DFT results

| Formula | Space group | Functional | Longitudinal acoustic velocity (polycrystalline average) [km s⁻¹] | Transverse acoustic velocity vT in polycrystalline form [km s⁻¹] | ΘD (elastic) [K] |
|---|---|---|---|---|---|
| In3Al3GaSbAs6 | Cm | DFT-PBEsol | 4.585 | 2.546 | 286.1 |
| Ga2AsPS6Se2 | P1 | DFT-PBEsol | 3.407 | 2.026 | 233.2 |
| SrTiIrGa | F-43m | MACE-MPA-0 (machine-learned potential) | 3.739 | 0.922 | 119.3 |
| Ta4Mo | C2/m | DFT-PBEsol | 4.418 | 2.069 | 269.0 |
| PdNi5 | Cmmm | DFT-PBEsol | 5.973 | 3.154 | 469.8 |
| Ba2AgAs | Fm-3m | PET-MAD-S 1.6 (machine-learned potential) | 3.135 | 1.672 | 173.7 |
| La3SnN | Imm2 | DFT-PBEsol | 3.457 | 1.708 | 189.4 |
| Zr6Cr3Ir2Au | Cmmm | DFT-PBEsol | 4.832 | 2.355 | 305.6 |
| CaSiF6 | Fm-3m | SevenNet-0 (machine-learned potential) | 6.296 | 3.261 | 432.4 |
| Ga2AlP2As | Cm | DFT (LDA) | 6.109 | 3.457 | 416.2 |
| ZnAsS | Pmn2_1 | DFT-PBEsol | 4.610 | 2.341 | 296.6 |
| Ba3Pb3Sr2Ta4O18 | P-6 | DFT-PBEsol | 3.993 | 1.778 | 236.9 |